First-principles data

W(110), with half a layer of O in threefold hollows (2×1), band of the symmetric C-H stretch of CH3 bonded to Si (3 modes per cell) at the reacting site after the step SiMe3(NMe2) → SiMe3* + NMe2*, 1.1 nm² cell by r2SCAN+rVV10 (remark: such values missed their lab check in r2SCAN+rVV10; the product may have lower forms) → ω_harm (lowest mode of the band) 2998 cm-1, harmonic vibrational frequency of the band's highest mode 3018 cm-1
cubic Sc2O3 (space group Ia-3), F on O's site, net spin 1 μB at charge 0 and 0 μB at charge -1 by HSE06 hybrid DFT → ε(0/-) − E_v 5.38 eV, E_c − ε(0/-) 0.32 eV
gallium nitride, scandium on the gallium site next to lithium on the gallium site, charge -2, Cs symmetry, local vibrational mode: the 6th highest of 9, mainly a stretch of N-Li, in a phonon gap by r2SCAN meta-GGA (remark: its lab check passed, but had no case like this) → ω_harm 493 cm-1, harmonic mode frequency ω (defect Li as ⁶Li instead of ⁷Li) 516 cm-1, harmonic frequency ω with nitrogen-15 substituted for one nitrogen-14 atom at a distance of 2.05 Å from the defect's lithium 487 cm-1
otherwise H-covered AlN(0001)-2×2 with N adatoms, reaction OH* + H* → H2O(g) (recombinative desorption) at an adatom and the nearest rest atom (N-H and Al-OH), 1.00 nm² cell by ωB97M-V//r2SCAN+rVV10 (remark: not checked against measurements; other bonds change too) → net reaction energy to the desorbed, separated products 4.35 eV, ΔE_r to the adsorbed product state, prior to desorption 1.68 eV, desorption energy of the gaseous product 2.67 eV